First-principles data

With transition-state theory on rev-vdW-DF2//r2SCAN+rVV10 (no better than guessing on published processes), we obtain for the initial uptake of tetrakis(dimethylamido)hafnium after the inhibitor pyridine (100 Pa; a full layer wherever it stays) on bare C54-TiSi2(001) versus amorphous HfO2 with 6.7 OH per nm² (precursor at 10 Pa) (remark: this method missed its lab check on sticking probabilities; first steps on ideal surfaces, not a film's selectivity; one patch of a glass that a learned potential made; the slab has a lower form; this approach missed its lab check on selectivity; uptake on TiSi2(001) is rough) a log₁₀ of the uptake-rate ratio of TiSi2(001) to HfO2 at 150 °C of -32.7, a log₁₀ of the uptake-rate ratio of TiSi2(001) to HfO2 at 250 °C of -28.6 and a log₁₀ of the uptake-rate ratio of TiSi2(001) to HfO2 at 350 °C of -25.6.